Within LDA, YSc2Al3N6 [C2/m] ((001)-plane biaxial strain: -2%) is found to have a computed min. direct gap of 1.629 eV. Within GGA-PBEsol, a sheet of Pb3GeSSe2Te (remark: doubtful) is found to have an ionisation energy of 4.7 eV. tetragonal BaTiO3 (+0.8% uniaxial strain parallel to [001]) was studied in GGA-PBE, where its electron effective mass equals 0.66 mₑ. In experiments on BaTiO3 (P4mm), the electron mass is 6.5 m_e (n-type). Ag9InSnSb [P4mm] (+0.8% uniaxial strain parallel to [110]) was studied in GGA-PBE, where its mean lateral strain ε_lat equals -0.273 %.